{"compound": "α-cristobalite SiO2(101) with 4.9 single silanols per nm²", "system": "reaction In-O-H* + Hf(NMe2)4 → In-O-Hf(NMe2)3* + HNMe2 (next cycle's ligand exchange; following O-H* + InMe3 → O-InMe2* + CH4 and then O-InMe2* + H2O → O-InMe(OH)* + CH4 and then O-InMe(OH)* + H2O → O-In(OH)2* + CH4; the grafted In is bonded to one O and one OH of the surface), 1.63 nm² cell", "method": "r2SCAN+rVV10", "Bader atomic charge Q(O) of the reacting atom in the transition-state structure [e]": -1.30, "Bader atomic charge Q(H) of the reacting atom in the transition-state structure [e]": 0.57, "Bader atomic charge Q(Hf) of the reacting atom in the transition-state structure [e]": 2.46, "Bader atomic charge Q(N) of the reacting atom in the transition-state structure [e]": -1.26}